Calculations on the 12 In atoms in amorphous In-Ga-O with In:Ga = 1:5 (quenched sample no. 1, free of defects) with DFT-r2SCAN (remark: such values missed their lab check, which had only other elements; a learned potential made the glass) yield an all-site mean magnitude of C_Q (e²qQ/h) for ¹¹⁵In of 241 MHz, an average absolute nuclear quadrupole coupling constant (C_Q) of ¹¹⁵In for the 6 sites with 5-fold oxygen coordination of 261 MHz and an average absolute nuclear quadrupole coupling constant (C_Q) of ¹¹⁵In for the 6 sites with 6-fold oxygen coordination of 221 MHz.